Simulation summary

| crystal | space group | case | functional | theoretical G₀W₀ gap [eV] |
|---|---|---|---|---|
| AlGePo | R-3m, No. 166 | - | G0W0 from r2SCAN | 0.77 |
| SrZrO3 | R3m | - | G0W0 from r2SCAN | 5.62 |
| RbClF | P4/mmm, No. 123 | - | G0W0 from r2SCAN | 6.42 |
| ordered Mg0.6Hg0.4Se | I-4m2, No. 119 | - | G0W0 from r2SCAN | 1.71 |
| AgZnGaS3 | Cm | atoms: as cut | G0W0 from r2SCAN | 2.15 |
| defect chalcopyrite ZnAl2Te4 | - | - | G0W0 from r2SCAN | 2.96 |
| calcium aluminum oxide (CaAl2O4) | P6322, No. 182 | - | G0W0 from r2SCAN | 6.07 |
| barium titanium sulfide (Ba2TiS4) | Pnma, No. 62 | - | G0W0 from r2SCAN | 3.55 |